Calculated properties

PBEsol on HSE06 geometries gives Co on In's site in bixbyite In2O3 in Ia-3 (charge +1, spin 1/2, on the In site with 6 O at a mean 2.18 Å, about S6 symmetry, nucleus: In with 6 O at 2.11 to 2.22 Å, 3.82 Å from the atom with the most spin, mean of 6 alike) a quadrupolar coupling constant CQ of ¹¹⁵In of -139 MHz and a Voronoi atomic spin population ρ of 0.001 electrons. r2SCAN on HSE06 geometries predicts that P on O's site in InGaZnO4 in P2/m (Ga and Zn ordered in rows, charge +2, spin 1/2, on the O site with 2 Ga and 2 Zn at a mean 2.03 Å, about C1 symmetry, nucleus: In with 6 O at 2.06 to 2.38 Å, 3.06 Å from the atom with the most spin) (remark: this charge is never the stable one) has a quadrupolar coupling constant CQ of ¹¹⁵In of 202 MHz and a Voronoi atomic spin population ρ of 0.006 electrons.